Calculated properties

At the rev-vdW-DF2 level, a 2D sheet of Ge2 S1 Se3 Sn2 (ε<sub>biax</sub> = +1% in plane) (remark: doubtful) shows an electron affinity of 3.43 eV. According to PBE+D3, a 2D sheet of tin disulfide (ε<sub>biax</sub> = +4% in plane) has an electron affinity of 5.38 eV. According to r2SCAN+rVV10, a 2D sheet of O4 Sn3 Zn1 (ε<sub>biax</sub> = +3% in plane) (remark: doubtful) has an electron affinity of 2.70 eV. According to DFT (PBE), a 2D sheet of Ge2 S1 Se1 (ε<sub>biax</sub> = -1.2% in plane) has an electron affinity of 3.38 eV. According to DFT (PBEsol), a 2D sheet of germanium monosulfide (uniaxial strain of +2.4% in the sheet plane, transverse to the shortest primitive vector) has an electron affinity of 3.44 eV. According to WC, a sheet of ZrSn3S8 has an electron affinity of 6.03 eV. According to LAK, a 2D sheet of In1 S1 Sc1 Te2 (ε<sub>biax</sub> = +1% in plane) (remark: doubtful) has an electron affinity of 4.63 eV. According to hybrid DFT (HSE06), a sheet of Bi3SbTe6 (-3% biaxial strain in its plane) has an electron affinity of 3.69 eV.